Computed values

r2SCAN+rVV10 predicts that a Cl atom (bonded to Si, and to Si of the surface) of intact adsorbed Si2Cl6 on bare Si(100) in the p(2×2) buckled-dimer reconstruction (coverage 0.85 × 10¹⁴ cm⁻²) (remark: at best metastable, as a reacted form is lower) has a chlorine–silicon bond length of 2.34 Å, an adsorbate–surface Cl–Si bond length of 2.24 Å and a height above the topmost non-hydrogen atom of the adsorbate-free surface of 1.7 Å.

r2SCAN+rVV10 gives a Cl atom (bonded to Si, and to Ru of the surface) of intact adsorbed SiCl4 on Ru(0001)-(2×2) with 0.25 ML of O in hcp sites (coverage 0.99 × 10¹⁴ cm⁻²) (remark: at best metastable, as a reacted form is lower) a chlorine–silicon bond length of 2.07 Å, an adsorbate–surface Cl–Ru bond length of 2.61 Å and a height above the topmost non-hydrogen atom of the adsorbate-free surface of 1.4 Å.